When chlorine interstitial (Cl_i) in amorphous In-Zn oxide with In:Zn = 1:3 (at a site where it rests at charge -1 as a chloride ion, with Cl bonded to Zn at 2.42 Å, Zn at 2.48 Å, Zn at 2.49 Å, Zn at 2.65 Å, Fermi level at the conduction band minimum, against ½Cl2) is calculated with DD-PBE0 (remark: a learned potential made the glass; not checked against measurements; one site in one model), the energy of formation for charge state -1 is -0.45 eV.

We ran ωB97M-V//ωB97X-D3(BJ) on the gas-phase dissociative ionization e⁻ + Ir(hfac)(CO)2 → Ir(hfac)(CO)⁺ + CO + 2 e⁻ (hfac: hexafluoroacetylacetonato) (remark: not checked against measurements; far from the other functionals) and found that its thermochemical threshold Eth(0 K) is 11.04 eV.

When magnesium interstitial in amorphous TiO2 (EF at midgap) is calculated with r2SCAN+rVV10 on r2SCAN geometries (remark: not checked against measurements; a learned potential made the glass), the minimum-energy charge state q is 2 e.

We ran HSE06-D3(BJ)//r2SCAN+rVV10 on H2 adsorbed on amorphous Al2O3 at 7.2 OH per nm² with surface O-MoOCl3* formed via O-H* + MoOCl4 → O-MoOCl3* + HCl (surface cell area 1.11 nm²) (remark: not checked against measurements; one patch of a glass that a learned potential made; the slab has a lower form) and found that its ΔE_ads for the molecularly adsorbed state (negative = stable) is -0.14 eV.

We ran scalar-relativistic r2SCAN on a two-atom system of uncharged Ne and Ga in free space (lowest-lying state found, unrestricted orbitals) and found that its S² expectation value at an internuclear distance of 0.15 Å is 0.76, its S² expectation value at an internuclear distance of 0.2 Å is 0.76, its S² expectation value at an internuclear distance of 0.25 Å is 3.75, its S² expectation value at an internuclear distance of 0.3 Å is 0.75, its S² expectation value at an internuclear distance of 0.35 Å is 0.75 and its S² expectation value at an internuclear distance of 0.4 Å is 0.75.

When a substrate-free HfO2 film 6 cation layers thick, cut parallel to the (110) plane of the tetragonal P42/nmc crystal (indexed using lattice parameters 3.6, 3.6 and 5.2 Å, applied biaxial strain of -3%, nothing adsorbed) is calculated with r2SCAN+rVV10 (remark: not checked against measurements; it may have no barrier to the lower form; only metastable; the k-mesh can miss a band edge), the mean IE of the two faces is 7.93 eV, the average electron affinity (EA) of the top and bottom surfaces is 3.69 eV and the calculated VBM–CBM gap (counting any surface states) is 4.24 eV.

We ran PBEsol ΔSCF on HSE06 geometries on a Si atom (bonded to 4 C at 1.78 to 1.92 Å; 1.8 Å from the defect's centre; 1.4 Å into the 4H-SiC from the interface at the C face (000-1) of 4H-SiC) at a C dangling bond (backed by three Si) (charge -1; 0.9 Å into the 4H-SiC from the interface at the C face (000-1) of 4H-SiC) in a stack of model 4 of the polar SiO2/4H-SiC interfaces (remark: atoms' shifts narrowly missed their lab check; one small model of the interface; the frozen core made Si's shifts 12% too large in test molecules) and found that its ΔEB(Si 2p) relative to the same atom in the defect-free system is -0.91 eV, its Si 2p chemical shift due to initial-state effects, relative to the same atom in the defect-free system is -0.87 eV and its ΔEB^final(Si 2p), screening term only, vs. the same atom without the defect is -0.04 eV.

When dissociative electron capture by gaseous W(CO)3(N2) to form the W(CO)3⁻ anion and neutral N2 is calculated with ωB97M-V//ωB97X-D3(BJ) (remark: not checked against measurements), the thermochemical threshold Eth(0 K) is -0.72 eV.